crystal; case; functional; remark; result
free-standing (001) slab of monoclinic (P21/c) ZrO2 with 6 cation layers; pristine surfaces, ε_biaxial = -3%; r²SCAN+rVV10; this method missed its lab check; "interlayer relaxation between cation layers 1 and 2 relative to the bulk (numbered from the surface, averaged over both faces) 0.5 %; interlayer relaxation between cation layers 2 and 3 relative to the bulk (numbered from the surface, averaged over both faces) 0.2 %; interlayer relaxation between cation layers 3 and 4 relative to the bulk (numbered from the surface, averaged over both faces) 0.0 %"
unsupported 6-cation-layer Hf0.5Zr0.5O2 (110) slab cleaved from the tetragonal P42/nmc phase; indices in the a, b, c = 3.6, 3.6, 5.2 Å setting, Hf/Zr alternating plane by plane, adsorbate-free; r²SCAN+rVV10; "this method missed its lab check; it may have no barrier to the lower form; only metastable"; "interlayer relaxation between cation layers 1 and 2 relative to the bulk (numbered from the surface, averaged over both faces) 2.4 %; interlayer relaxation between cation layers 2 and 3 relative to the bulk (numbered from the surface, averaged over both faces) 1.0 %; interlayer relaxation between cation layers 3 and 4 relative to the bulk (numbered from the surface, averaged over both faces) 0.6 %"
a free-standing (01-11) film of 6 cation layers cut from hexagonal (P-3m1) La2O3; indexed on a 3.9 × 3.9 × 6.1 Å cell, 2×1 cell, with 5 HF taken up on each face per 55 Å² cell; r²SCAN+rVV10; not checked against measurements; "interlayer relaxation between cation layers 1 and 2 relative to the bulk (numbered from the surface, averaged over both faces) 8.0 %; interlayer relaxation between cation layers 2 and 3 relative to the bulk (numbered from the surface, averaged over both faces) 4.0 %; interlayer relaxation between cation layers 3 and 4 relative to the bulk (numbered from the surface, averaged over both faces) -0.4 %"
a free-standing (100) film of 8 cation layers cut from anatase (I41/amd) TiO2; at +2% biaxial strain, bare; r²SCAN+rVV10; this method missed its lab check; "interlayer relaxation between cation layers 1 and 2 relative to the bulk (numbered from the surface, averaged over both faces) -16.4 %; interlayer relaxation between cation layers 2 and 3 relative to the bulk (numbered from the surface, averaged over both faces) 14.4 %; interlayer relaxation between cation layers 3 and 4 relative to the bulk (numbered from the surface, averaged over both faces) -10.5 %; interlayer relaxation between cation layers 4 and 5 relative to the bulk (numbered from the surface, averaged over both faces) 9.9 %"
free-standing β-Ga2O3 (001) slab (C2/m phase) with 6 cation layers; indexing cell 12.2 × 3.0 × 5.8 Å, surface cell 2×1, H2O coverage per face: 5 per 37 Å²; r²SCAN+rVV10; not checked against measurements; "interlayer relaxation between cation layers 1 and 2 relative to the bulk (numbered from the surface, averaged over both faces) 0.2 %; interlayer relaxation between cation layers 2 and 3 relative to the bulk (numbered from the surface, averaged over both faces) 0.0 %; interlayer relaxation between cation layers 3 and 4 relative to the bulk (numbered from the surface, averaged over both faces) -0.2 %"
freestanding AlN thin film with (0001) orientation and 4 cation layers derived from the wurtzite structure (P63mc); bare, faces named by its polarization as cut; r²SCAN+rVV10; "this method missed its lab check; the film left that phase as it relaxed, and what it became depends on the search"; "deviation of the cation interplanar spacing d_1,2 from its bulk value (planes indexed from the surface with positive polarization charge) -15.0 %; deviation of the cation interplanar spacing d_2,3 from its bulk value (planes indexed from the surface with positive polarization charge) -11.0 %; deviation of the cation interplanar spacing d_3,4 from its bulk value (planes indexed from the surface with positive polarization charge) -15.0 %"
free-standing (011) slab of monoclinic (P21/c) HfO2 with 10 cation layers; clean surface; r²SCAN+rVV10; this method missed its lab check; "interlayer relaxation between cation layers 1 and 2 relative to the bulk (numbered from the surface, averaged over both faces) -17.6 %; interlayer relaxation between cation layers 2 and 3 relative to the bulk (numbered from the surface, averaged over both faces) 6.1 %; interlayer relaxation between cation layers 3 and 4 relative to the bulk (numbered from the surface, averaged over both faces) -2.8 %; interlayer relaxation between cation layers 4 and 5 relative to the bulk (numbered from the surface, averaged over both faces) 1.0 %; interlayer relaxation between cation layers 5 and 6 relative to the bulk (numbered from the surface, averaged over both faces) -1.0 %"
free-standing (110) film of 10 cation layers cut from zinc blende (F-43m) GaN; hkl relative to a 4.5 Å × 4.5 Å × 4.5 Å cell, unpassivated; r²SCAN+rVV10; this method missed its lab check; "interlayer relaxation between cation layers 1 and 2 relative to the bulk (numbered from the surface, averaged over both faces) -15.8 %; interlayer relaxation between cation layers 2 and 3 relative to the bulk (numbered from the surface, averaged over both faces) 4.0 %; interlayer relaxation between cation layers 3 and 4 relative to the bulk (numbered from the surface, averaged over both faces) -1.3 %; interlayer relaxation between cation layers 4 and 5 relative to the bulk (numbered from the surface, averaged over both faces) 0.4 %; interlayer relaxation between cation layers 5 and 6 relative to the bulk (numbered from the surface, averaged over both faces) -0.3 %"
self-standing CeO2(110) film of 8 cationic layers derived from the bulk Fm-3m fluorite structure; 2 added O (peroxo) per side per 42 Å² cell; r²SCAN+rVV10; not checked against measurements; "interlayer relaxation between cation layers 1 and 2 relative to the bulk (numbered from the surface, averaged over both faces) -5.0 %; interlayer relaxation between cation layers 2 and 3 relative to the bulk (numbered from the surface, averaged over both faces) 2.3 %; interlayer relaxation between cation layers 3 and 4 relative to the bulk (numbered from the surface, averaged over both faces) -0.7 %; interlayer relaxation between cation layers 4 and 5 relative to the bulk (numbered from the surface, averaged over both faces) 0.6 %"
a free-standing (100) film of 6 cation layers cut from θ (C2/m) Al2O3; indexed on a 11.8 × 2.9 × 5.6 Å cell, 2×1 cell, with 3 H2O taken up on each face per 33 Å² cell; r²SCAN+rVV10; not checked against measurements; "interlayer relaxation between cation layers 1 and 2 relative to the bulk (numbered from the surface, averaged over both faces) 0.0 %; interlayer relaxation between cation layers 2 and 3 relative to the bulk (numbered from the surface, averaged over both faces) -0.2 %; interlayer relaxation between cation layers 3 and 4 relative to the bulk (numbered from the surface, averaged over both faces) 0.0 %"
a free-standing (0001) film of 2 cation layers cut from wurtzite (P63mc) ZnO; 2×2 cell, with 2 × (F⁻ added on the positive face and H⁺ added on the negative face) per 36 Å² cell; r²SCAN+rVV10; not checked against measurements; deviation of the cation interplanar spacing d_1,2 from its bulk value (planes indexed from the surface with positive polarization charge) -0.1 %